DFT results

| formula | system | method | remark | result |
|---|---|---|---|---|
| full-Heusler LiIrGa$_{2}$ | - | r2SCAN + Boltzmann transport | this method missed its lab check | electron mean free path λ at 295 K, from the ρλ product and the phonon-limited resistivity 4.72 nm; current-weighted mean electron scattering length λ$_{mfp}$ at 295 K 5.37 nm |
| m-hafnia | nickel interstitial defect, charge 0, atom: Hf with 7 O at 2.05 to 2.32 Å and 1 Ni at 2.59 Å, 2.6 Å from the defect | HSE06 ΔSCF on r2SCAN geometries | such values missed their lab check, which had only other elements; the frozen core may make Hf's shifts 10 to 20% too large | Hf 4f BE shift vs. pristine crystal -0.50 eV |